First-principles data

Compound; Space group; measured; Theory; Result
SrPbAlTaO6; #216; -; HSE06+BSE; "binding energy E_b of the lowest-energy direct exciton 0.628 eV; real part of the complex refractive index at 589 nm with excitonic effects 2.445"
KCN; Pmmn; KCN (Fm-3m): refractive index = 1.41 (single crystal, at 589 nm, 298 K); HSE06+BSE; "binding energy E_b of the lowest-energy direct exciton 3.351 eV; E_X (lowest bright state) 3.843 eV; real part of the complex refractive index at 589 nm with excitonic effects 1.550"
CaTiTeO6; #149; -; HSE06+BSE; "binding energy E_b of the lowest-energy direct exciton 1.177 eV; E_X (lowest bright state) 3.399 eV; real part of the complex refractive index at 589 nm with excitonic effects 2.084"
YC3O6H3; #160; -; HSE06+BSE; "binding energy E_b of the lowest-energy direct exciton 2.344 eV; E_X (lowest bright state) 5.120 eV; real part of the complex refractive index at 589 nm with excitonic effects 1.782"
SrTiO3; #148; SrTiO3 (Pm-3m): refractive index = 2.417 (at 580 nm); HSE06+BSE; "binding energy E_b of the lowest-energy direct exciton 1.045 eV; E_X (lowest bright state) 4.419 eV; real part of the complex refractive index at 589 nm with excitonic effects 2.184"
ZnZrF6; R-3; -; HSE06+BSE; "binding energy E_b of the lowest-energy direct exciton 2.632 eV; E_X (lowest bright state) 6.575 eV; real part of the complex refractive index at 589 nm with excitonic effects 1.532"
dehydroxylated pyrophyllite (Al2Si4O11); #2; -; G0W0+BSE; "binding energy E_b of the lowest-energy direct exciton 1.336 eV; E_X (lowest bright state) 6.102 eV; real part of the complex refractive index at 589 nm with excitonic effects 1.550"
w-BN; P63mc; "BN (hBN, P63/mmc): exciton binding energy = 149 meV (single crystal, optical absorption and cathodoluminescence); BN (zincblende, F-43m): refractive index = 2.117 (visible range)"; HSE06+BSE; "binding energy E_b of the lowest-energy direct exciton 0.557 eV; E_X (lowest bright state) 9.391 eV; real part of the complex refractive index at 589 nm with excitonic effects 2.164"